Calculated properties

optB88-vdW predicts that hexagonal MoTi₂NbS₈ [P-6m2] (uniaxial strain ∥ [11-20]: -0.8%) has a density of electronic states g(E) within roughly 0.4 eV on either side of the Fermi level of 0.378 states/eV per atom.
PBE predicts that TaNbC2 [C2/m] (on the lattice of TaNbN2) has a density of electronic states g(E) within roughly 0.2 eV on either side of the Fermi level of 0.340 states/eV per atom.
PBE+D3(BJ) gives Mg2GeSnN4 [Pc] a harmonic average of the effective mass of holes over crystal directions of 0.523 m0.
PBE predicts that trigonal GeSi₃O₈ [P312] (P312-ordered, unlike-pair fraction 38%) has a calculated E_gap of 4.55 eV.